Simulation summary

La<sub>4</sub>GaBiO in #63 | r²SCAN+rVV10 | lanthanum 5d density of states at the Fermi energy per eV per lanthanum atom: 0.80 | lanthanum 4f density of states at the Fermi energy per eV per lanthanum atom: 0.10 | gallium 4s density of states at the Fermi energy per eV per gallium atom: 0.017 | gallium 4p density of states at the Fermi energy per eV per gallium atom: 0.55 | bismuth 6s density of states at the Fermi energy per eV per bismuth atom: 0.006 | bismuth 6p density of states at the Fermi energy per eV per bismuth atom: 0.081
Na<sub>2</sub>Co<sub>2</sub>(C<sub>2</sub>O<sub>4</sub>)<sub>3</sub>·2H<sub>2</sub>O in #14 | r²SCAN+U+rVV10 | absolute value of the nuclear quadrupole coupling constant of cobalt: 106 MHz | highest nuclear quadrupole resonance frequency of cobalt: 22.7 MHz
Sr<sub>2</sub>PtIn in #38 | DFT-r2SCAN | small-sphere absorption in water over the 400–700 nm range: 28 μm²/μm³ | small-sphere absorption in water over the 700–1350 nm range: 9.9 μm²/μm³
Ni<sub>4</sub>GaGe<sub>3</sub> in #26 | DFT-r2SCAN | R(450 nm): 45 % | R(550 nm): 52 % | R(633 nm): 54 % | R(650 nm): 54 %
TiNbCP in P-6m2 | DFT-r2SCAN | number of 3d electrons per titanium atom in filled states: 2.8 | normalized first moment of the occupied Ti 3d projected density of states about E<sub>F</sub>: -2.94 eV | number of 4d electrons per niobium atom in filled states: 4.1 | number of 2p electrons per carbon atom in filled states: 3.3 | normalized first moment of the occupied C 2p projected density of states about E<sub>F</sub>: -3.92 eV | number of 3p electrons per phosphorus atom in filled states: 3.7
Ti3MoNi in Cmcm | DFT-r2SCAN | elastic stiffness constant C<sub>11</sub>: 247 GPa | elastic stiffness constant C<sub>12</sub>: 104 GPa | elastic stiffness constant C<sub>13</sub>: 130 GPa | elastic stiffness constant C<sub>22</sub>: 257 GPa | elastic stiffness constant C<sub>23</sub>: 104 GPa | elastic stiffness constant C<sub>33</sub>: 248 GPa
Ba<sub>3</sub>LaTi<sub>2</sub>O<sub>9</sub> in #164 | DFT-r2SCAN | barium 5d density of states at the Fermi energy per eV per barium atom: 0.037 | lanthanum 5d density of states at the Fermi energy per eV per lanthanum atom: 0.013 | lanthanum 4f density of states at the Fermi energy per eV per lanthanum atom: 0.009 | titanium 3d density of states at the Fermi energy per eV per titanium atom: 0.007 | oxygen 2p density of states at the Fermi energy per eV per oxygen atom: 0.55
Ti<sub>3</sub>MoIr<sub>2</sub> in #123 | DFT-r2SCAN | titanium 3d density of states at the Fermi energy per eV per titanium atom: 0.53 | molybdenum 4d density of states at the Fermi energy per eV per molybdenum atom: 0.82 | iridium 5d density of states at the Fermi energy per eV per iridium atom: 0.56